rev-vdW-DF2 run on reaction Ti(CH3CH(CH3)OH)(CH3CH(CH3)O)3(NH2)* → Ti(CH3CH(CH3)O)3(NH2)* + CH3CH(CH3)OH* on N/Ti-terminated TiN(100) finished: Ti-O separation at the saddle point for the dissociating bond = 3.39 Å, TS imaginary mode frequency with a frozen slab (absolute value) = 46 cm^-1, net adsorbate charge at the transition state from Bader analysis = -0.62 e, ZPE correction to E_a,fwd = -0.04 eV